| Formula | System | Functional | Remark | Result |
|---|---|---|---|---|
| bare, unpassivated (100) TiN | Cl atom (in Cl3Si; bonded to Si, and to Ti of the surface; one of 4 alike) of the adsorbed product of the step Si2Cl6 → SiCl3* + SiCl3* (SiCl3 = trichlorosilyl), surface coverage 0.86 nm⁻² | r²SCAN ΔSCF on r²SCAN+rVV10 geometries | its lab check passed, but had no case like this; the product may have lower forms | core-level Cl 2p3/2 binding energy (from the Fermi level, calibrated to one measured line) 199.93 eV |
| hydroxylated m-HfO2(001) slab with 7.6 bridge-bonded OH per nm² of surface | Cl atom (bonded to Hf of the surface; accepting an H bond from O) of reacted HCl (split into Cl (on Hf) and H (on O)), surface coverage 0.95 nm⁻² | HSE06 ΔSCF on r²SCAN+rVV10 geometries | its lab check passed, but had no case like this; other products may be lower | core-level Cl 2p3/2 binding energy (from the vacuum level of the adsorbate-free surface, calibrated to one measured line) 203.13 eV |
| clean (100) facet of the cubic polymorph of TaN (distorted structure) | Cl atom (bonded to Ta of the surface; one of 3 alike) of reacted SnCl4 (split into Cl2Sn (on Ta) and 2 × Cl (on Ta)), surface coverage 0.65 nm⁻² | RPBE ΔSCF on r²SCAN+rVV10 geometries | its lab check passed, but had no case like this; the thin slab distorts; the surface is metastable, as it has a lower form; the slab is probably too thin, so it may be 0.4 eV off; other products may be lower | core-level Cl 2p3/2 binding energy (from the Fermi level, calibrated to one measured line) 198.57 eV |
| bare InAs(110) | Cl atom (bonded to In of the surface) of the adsorbed product of the step HfCl4 → HfCl3* + Cl*, coverage 0.64 per nm² | PBEsol ΔSCF on r²SCAN+rVV10 geometries | its lab check passed, but had no case like this; the product may have lower forms | core-level Cl 2p3/2 binding energy (from the vacuum level of the adsorbate-free surface, calibrated to one measured line) 202.44 eV |
| β-Si3N4 (0001) with surface densities of 6.0 nm⁻² for OH and 6.0 nm⁻² for NH | Cl atom (bonded to Al; accepting an H bond from O; one of 3 alike) of intact adsorbed AlCl3, surface coverage 0.67 nm⁻² | PBEsol ΔSCF on r²SCAN+rVV10 geometries | its lab check passed, but had no case like this; the surface is metastable, as it has a lower form; a bond of the surface opens | core-level Cl 2p3/2 binding energy (from the vacuum level of the adsorbate-free surface, calibrated to one measured line) 204.70 eV |
| clean (111) surface of platinum | Cl atom (bonded to 3 Pt of the surface; one of 2 alike) of the adsorbed product of the step SiH2Cl* → SiH2* + Cl* (earlier: SiH2Cl2 dissociates at its bond to Cl), surface coverage 0.94 nm⁻² | PBEsol ΔSCF on r²SCAN+rVV10 geometries | its lab check passed, but had no case like this; the program warned about the relaxation's electronic state; the product may have lower forms | core-level Cl 2p3/2 binding energy (from the Fermi level, calibrated to one measured line) 198.40 eV |
| (0001)-oriented α-Al2O3 with its surface hydroxylated to 15.3 bridging OH per nm² | Cl atom (in ClHSi; bonded to Si; accepting an H bond from O) of the adsorbed product of the step O-H* + O-SiHCl2* → (O)2SiHCl* + HCl (earlier: SiHCl3 binds at O-H and loses Cl as HCl), surface coverage 0.73 nm⁻² | HSE06 ΔSCF on r²SCAN+rVV10 geometries | its lab check passed, but had no case like this; the product may have lower forms | core-level Cl 2p3/2 binding energy (from the vacuum level of the adsorbate-free surface, calibrated to one measured line) 203.03 eV |
| pristine (010) facet of Pnma NiSi (smallest lattice constant b) | Cl atom (bonded to Si of the surface) of reacted WCl5 (split into Cl4W (on Ni and Si) and Cl (on Si)), surface coverage 0.89 nm⁻² | PBEsol ΔSCF on r²SCAN+rVV10 geometries | its lab check passed, but had no case like this; the thin slab distorts; the surface is metastable, as it has a lower form; other products may be lower | core-level Cl 2p3/2 binding energy (from the Fermi level, calibrated to one measured line) 198.59 eV |
| bare CoSi2(111), ending in a Si-Co-Si trilayer | Cl atom (bonded to Si and Co of the surface) of reacted WOCl4 (split into Cl2OW (on Co and Si), Cl (on Si) and Cl (on Co and Si)), coverage 0.91 per nm² | PBEsol ΔSCF on r²SCAN+rVV10 geometries | its lab check passed, but had no case like this; other products may be lower | core-level Cl 2p3/2 binding energy (from the Fermi level, calibrated to one measured line) 198.78 eV |
| bare, unpassivated (111) Cu2O | Cl atom (in Cl4Si2; bonded to Si; one of 3 alike) of reacted Si2Cl6 (split into Cl4Si2 (on Cu and O) and 2 × Cl (on Cu)), surface coverage 0.81 nm⁻² | HSE06 ΔSCF on r²SCAN+rVV10 geometries | its lab check passed, but had no case like this; another termination may be more stable; the surface is metastable, as it has a lower form; other products may be lower | core-level Cl 2p3/2 binding energy (from the vacuum level of the adsorbate-free surface, calibrated to one measured line) 204.82 eV |
| clean (111) surface of silver | Cl atom (in Cl4Mo; bonded to Mo, and to Ag of the surface; one of 3 alike) of the adsorbed product of the step MoCl5 → MoCl4* + Cl*, surface coverage 0.87 nm⁻² | RPBE ΔSCF on r²SCAN+rVV10 geometries | its lab check passed, but had no case like this; may be in another magnetic state; the product may have lower forms | core-level Cl 2p3/2 binding energy (from the Fermi level, calibrated to one measured line) 197.07 eV |
| hydroxylated α-cristobalite SiO2(101) (single silanols, 4.9 OH/nm²) | Cl atom (in Cl3V; bonded to V; accepting an H bond from O; one of 2 alike) of the adsorbed product of the step O-H* + VCl4 → O-VCl3* + HCl, surface coverage 0.61 nm⁻² | HSE06 ΔSCF on r²SCAN+rVV10 geometries | its lab check passed, but had no case like this; the product may have lower forms | core-level Cl 2p3/2 binding energy (from the vacuum level of the adsorbate-free surface, calibrated to one measured line) 204.67 eV |
| hydroxylated hexagonal La2O3(0001) (10.0 OH/nm²) | Cl atom (in Cl3Zr; bonded to Zr, and to La of the surface; accepting 2 H bonds from O; one of 2 alike) of the adsorbed product of the step O-H* + ZrCl4 → O-ZrCl3* + HCl, surface coverage 0.83 nm⁻² | r²SCAN ΔSCF on r²SCAN+rVV10 geometries | its lab check passed, but had no case like this; one of several forms of this termination; the surface is metastable, as it has a lower form; the product may have lower forms; a little less sure, as it converged slowly | core-level Cl 2p3/2 binding energy (from the vacuum level of the adsorbate-free surface, calibrated to one measured line) 202.25 eV |
| hydroxylated bixbyite Y2O3(111), with 3.1 bridging OH per nm² | Cl atom (in Cl3Hf; bonded to Hf; accepting an H bond from O) of reacted HfCl4 (split into Cl3Hf (on O and Y) and Cl (on Y)), coverage 0.52 per nm² | r²SCAN ΔSCF on r²SCAN+rVV10 geometries | its lab check passed, but had no case like this; other products may be lower | core-level Cl 2p3/2 binding energy (from the vacuum level of the adsorbate-free surface, calibrated to one measured line) 202.21 eV |
| clean (100) surface of copper | Cl atom (in Cl2HSi; bonded to Si) of reacted SiHCl3 (split into Cl2HSi (on Cu) and Cl (on Cu)), surface coverage 0.99 nm⁻² | PBEsol ΔSCF on r²SCAN+rVV10 geometries | its lab check passed, but had no case like this; other products may be lower | core-level Cl 2p3/2 binding energy (from the Fermi level, calibrated to one measured line) 198.98 eV |
| pristine monoclinic ZrO2(-111) | Cl atom (bonded to Si, and to Zr of the surface; one of 3 alike) of intact adsorbed Si2Cl6, surface coverage 0.75 nm⁻² | r²SCAN ΔSCF on r²SCAN+rVV10 geometries | its lab check passed, but had no case like this; at best metastable, as a reacted form is lower | core-level Cl 2p3/2 binding energy (from the vacuum level of the adsorbate-free surface, calibrated to one measured line) 204.62 eV |
| Ir(111), with a quarter layer of O in fcc hollows (2×2) | Cl atom (in Cl4Mo; bonded to Mo) of reacted MoCl5 (split into Cl4Mo (on Ir and O) and Cl (on Ir)), coverage 0.98 per nm² | r²SCAN ΔSCF on r²SCAN+rVV10 geometries | its lab check passed, but had no case like this; other products may be lower | core-level Cl 2p3/2 binding energy (from the Fermi level, calibrated to one measured line) 197.32 eV |
| bare (100)-oriented germanium surface with asymmetric dimers in a primitive (2×2) pattern | Cl atom (bonded to Zr; one of 3 alike) of intact adsorbed ZrCl4, surface coverage 0.78 nm⁻² | r²SCAN ΔSCF on r²SCAN+rVV10 geometries | its lab check passed, but had no case like this | core-level Cl 2p3/2 binding energy (from the vacuum level of the adsorbate-free surface, calibrated to one measured line) 203.22 eV |
| clean (0001) surface of cobalt | Cl atom (bonded to Mo, and to 3 Co of the surface) of intact adsorbed MoOCl4, surface coverage 1.19 nm⁻² | r²SCAN ΔSCF on r²SCAN+rVV10 geometries | its lab check passed, but had no case like this; at best metastable, as a reacted form is lower | core-level Cl 2p3/2 binding energy (from the Fermi level, calibrated to one measured line) 198.82 eV |
| clean 4H-SiC(11-20) surface | Cl atom (in C2H6ClSi; bonded to Si, and to Si of the surface) of reacted SiMe3Cl (split into C2H6ClSi (on C and Si) and CH3 (on Si)), surface coverage 0.93 nm⁻² | r²SCAN ΔSCF on r²SCAN+rVV10 geometries | its lab check passed, but had no case like this; other products may be lower | core-level Cl 2p3/2 binding energy (from the vacuum level of the adsorbate-free surface, calibrated to one measured line) 205.86 eV |
| clean (110) surface of tungsten | Cl atom (bonded to Al) of intact adsorbed AlCl3, surface coverage 0.88 nm⁻² | RPBE ΔSCF on r²SCAN+rVV10 geometries | its lab check passed, but had no case like this; at best metastable, as a reacted form is lower; a charge-transfer final state, so the main line may lie higher | core-level Cl 2p3/2 binding energy (from the Fermi level, calibrated to one measured line) 198.59 eV |
| bare Al(111) | Cl atom (bonded to Al of the surface; one of 2 alike) of intact adsorbed Si2Cl6, coverage 0.91 per nm² | RPBE ΔSCF on r²SCAN+rVV10 geometries | its lab check passed, but had no case like this; partly dissociated, with a bond stretched by over 18%; at best metastable, as a reacted form is lower | core-level Cl 2p3/2 binding energy (from the Fermi level, calibrated to one measured line) 198.72 eV |
| clean p(2×2)-reconstructed Si0.5Ge0.5(100) surface with asymmetric dimers | Cl atom (in Cl5Si2; bonded to Si; Cl-Si 2.07 Å; one of 4 alike) of reacted Si2Cl6 (split into Cl5Si2 (on Ge) and Cl (on Si)), surface coverage 0.82 nm⁻² | r²SCAN ΔSCF on r²SCAN+rVV10 geometries | its lab check passed, but had no case like this; one random arrangement of the alloy; other products may be lower | core-level Cl 2p3/2 binding energy (from the vacuum level of the adsorbate-free surface, calibrated to one measured line) 204.74 eV |
| Si(100)-(2×1), with one F on each dimer atom | Cl atom (bonded to Si of the surface) of reacted ClF3 (split into Cl (on Si) and 3 × F (on Si)), coverage 0.85 per nm² | PBEsol ΔSCF on r²SCAN+rVV10 geometries | other products may be lower | core-level Cl 2p3/2 binding energy (from the vacuum level of the adsorbate-free surface, calibrated to one measured line) 205.67 eV |
| AlN (10-10) face with all top aluminum sites singly occupied by NH2 and all top nitrogen sites singly occupied by hydrogen | Cl atom (bonded to Al; accepting 2 H bonds from N) of intact adsorbed AlMe2Cl, surface coverage 1.08 nm⁻² | r²SCAN ΔSCF on r²SCAN+rVV10 geometries | its lab check passed, but had no case like this | core-level Cl 2p3/2 binding energy (from the vacuum level of the adsorbate-free surface, calibrated to one measured line) 202.98 eV |
| amorphous InGaZnO4 capped with amorphous Al2O3 | added Cl atom (bonded to 1 Ga at 2.48 Å, 1 In at 2.60 Å and 1 Zn at 2.62 Å; 1.8 Å into the amorphous InGaZnO4 from the interface) at an O vacancy with added 2 Cl (charge 0; 0.9 Å into the amorphous InGaZnO4 from the interface) in a stack | r²SCAN ΔSCF on HSE06 geometries | atoms' shifts narrowly missed their lab check; one small model of the interface; includes a wider rearrangement of the stack | core-level Cl 2p3/2 binding energy (from the valence band maximum of amorphous InGaZnO4, calibrated to one measured line) 196.82 eV |
| hydroxylated anatase TiO2(001), with 4.7 terminal OH per nm² | Cl atom (bonded to Si, and to Ti of the surface; one of 2 alike) of intact adsorbed SiHCl3, coverage 0.78 per nm² | PBEsol ΔSCF on r²SCAN+rVV10 geometries | its lab check passed, but had no case like this; the real surface's full reconstruction is left out | core-level Cl 2p3/2 binding energy (from the vacuum level of the adsorbate-free surface, calibrated to one measured line) 204.57 eV |
| hydroxylated wurtzite ZnO(10-10) (OH_t 3.0 nm⁻², OH_br 3.0 nm⁻², H2O 3.0 nm⁻²) | Cl atom (in ClH2Si; bonded to Si) of the adsorbed product of the step O-H* + SiH2Cl2 → O-SiH2Cl* + HCl, surface coverage 0.75 nm⁻² | PBEsol ΔSCF on r²SCAN+rVV10 geometries | its lab check passed, but had no case like this; the product may have lower forms | core-level Cl 2p3/2 binding energy (from the vacuum level of the adsorbate-free surface, calibrated to one measured line) 204.40 eV |
| bare Ti(0001) | Cl atom (bonded to 3 Ti of the surface) of the adsorbed product of the step MoCl5 → MoCl4* + Cl*, coverage 0.84 per nm² | r²SCAN ΔSCF on r²SCAN+rVV10 geometries | its lab check passed, but had no case like this; the product may have lower forms | core-level Cl 2p3/2 binding energy (from the Fermi level, calibrated to one measured line) 199.65 eV |